Calculated properties

When K4AgAu3C8 (space group Fmmm) is calculated with rMS-RPBEl (remark: doubtful: it includes the strain energy of another functional's geometry), the energy of mixing from KAgC2 and KAuC2 in the P42/mmc structure is -0.274 meV/atom.
When K₂AgAuC₄ (space group Pmmm) is calculated with DFT-LDA (remark: doubtful: it includes the strain energy of another functional's geometry), the energy of mixing from KAgC2 and KAuC2 in the P42/mmc structure is -1.896 meV/atom.